Calculated properties

We ran HSE06 on a neutral O interstitial in Ca2MgZnBi4 (I-4m2) (32-atom cell, from the pure elements) (remark: doubtful: it includes the strain energy of another functional's geometry) and found that its defect formation enthalpy ΔHf is -2.59 eV.
We ran r2SCAN on the neutral In_Au defect (8-fold site) in In2Zn2Au4Ca3 (P-3m1) (pure-element reservoirs, 33-atom supercell) (remark: doubtful) and found that its defect formation enthalpy ΔHf is 0.95 eV.
When the neutral Va_Zn defect (site 3 of 3) in Zn5Au6Mg (C2/m) (pure-element reservoirs, 24-atom supercell) is calculated with PET-OMAD-S (machine-learned potential), the defect formation enthalpy ΔHf is 0.90 eV.
We ran r2SCAN+rVV10 on the neutral H_i defect in Mo2WNbC2 (P21) (pure-element reservoirs, 24-atom supercell) and found that its defect formation enthalpy ΔHf is 0.10 eV.